Crystal, Space group, Case, Theory, Remark, Result
non-crystalline In-Zn oxide of metal composition In:Zn = 1:2, -, "O atom (bonded to 4 Zn; 2.92 Å from the defect) at interstitial H (charge -1; as H on metal; nearest metals Zn at 1.6 Å, Zn at 1.8 Å, Zn at 2.5 Å, In at 2.9 Å and Zn at 3.3 Å)", LAK on r2SCAN geometries, such values missed their lab check; a learned potential made the glass; usually not the lowest form at this charge, quadrupole coupling C_Q of ¹⁷O -1.43 MHz
a-InGaZnO (In:Ga:Zn = 2:3:1), -, "O atom (of a hydroxyl; neighbours Ga at 1.89 Å (which has 4 O), Ga at 2.11 Å (5 O); H at 0.971 Å; 0.97 Å from the defect) at interstitial H (charge +1; as a hydroxyl; nearest metals Ga at 2.4 Å, Ga at 2.5 Å, Ga at 3.2 Å, Ga at 3.2 Å and In at 3.5 Å), 1 eV broadening applied, energy calibrant: measured ZnO peak", r2SCAN with half a core hole, such values missed their lab check; a learned potential made the glass; includes a lasting rearrangement of the glass, onset of the O K-edge absorption (where the cross-section reaches 0.25 Mb) 534.56 eV; centroid of the O K-edge absorption (over 528 to 548 eV) 540.03 eV; peak energy of the O K-edge absorption (1st of 2 peaks) 537.1 eV; peak energy of the O K-edge absorption (2nd of 2 peaks) 539.0 eV
"silylated SiO2 (α-cristobalite, (101) face) with 2.4 –OSi(CH₃)₃ and 2.4 residual OH per nm²", -, "surface Si atom (bonded to O and 2 C, and to C of the adsorbate; 1.4 Å below the adsorbate-free surface's top heavy atom) beside reacted CH2 (turned into C2H5 (with CH3 from the slab, on Si)), adsorption density 0.61 nm⁻²", HSE06 ΔSCF on r2SCAN+rVV10 geometries, "its lab check passed, but had no case like this; one of several forms of this termination; other products may be lower", "core-level Si 2p3/2 binding energy (from the vacuum level of the adsorbate-free surface, calibrated to one measured line) 105.59 eV; core-level Si 2p3/2 binding-energy shift (relative to the substrate's own line) -2.28 eV"
hafnon (hafnium orthosilicate), -, "complex formed by a Si-on-Hf antisite and a H interstitial, charge +2, spin 1/2, about C1 symmetry, nucleus: O with 1 Si at 1.67 Å and 1 Hf at 2.15 Å, with the most spin", PBEsol on HSE06 geometries, -, isotropic ¹⁷O hyperfine coupling a -21.9 MHz; axial ¹⁷O hyperfine coupling b (A∥ = a + 2b) -77.4 MHz; quadrupole coupling eQVzz/h of ¹⁷O -7.32 MHz; net spin on the atom (in its Voronoi cell) 0.506 electrons
CuAl2, I4/mcm, "Sb migration by the vacancy mechanism, on Al's site, paired with a vacancy of Al", PBEsol on r2SCAN geometries, not checked against measurements, solute-vacancy binding energy (positive if they attract) 0.27 eV
a-InGaZnO (In:Ga:Zn = 1:4:1), -, "Ga atom (bonded to 4 O; to 5 O without the defect; 2.58 Å from the defect) at an O vacancy holding one H (charge +1; as H on metal; the missing O was bonded to 1 In and 2 Ga; nearest metals Ga at 2.1 Å, In at 2.5 Å, Ga at 2.6 Å, Ga at 3.2 Å and Ga at 3.4 Å)", r²SCAN, such values missed their lab check; a learned potential made the glass, quadrupole coupling C_Q of ⁷¹Ga 14.6 MHz; field-gradient asymmetry η 0.76
"(Be, Ge)-codoped w-GaN with Be on 16.7% and Ge on 16.7% of cation sites", -, "zero stress, one Ga32Be8Ge8N48 special quasirandom structure (SQS), single-domain", HSE, the same calculation in r2SCAN+rVV10 missed its lab check, "piezoelectric constant d33 1.9 pm/V; piezoelectric constant d31 -0.9 pm/V; piezoelectric constant d15 -1.8 pm/V; piezoelectric constant d33,f of a clamped film (along c) 1.49 pm/V"
monoclinic HfO2, P21/c, "Os on Hf's site, charge -3, spin 1/2, about C1 symmetry, nucleus: O with 1 Os at 2.08 Å and 3 Hf at 2.10 to 2.22 Å, 2.08 Å from the atom with the most spin", PBEsol on HSE06 geometries, this charge is never the stable one, isotropic ¹⁷O hyperfine coupling a 0.39 MHz; axial ¹⁷O hyperfine coupling b (A∥ = a + 2b) -2.99 MHz; quadrupole coupling eQVzz/h of ¹⁷O -3.13 MHz; net spin on the atom (in its Voronoi cell) 0.017 electrons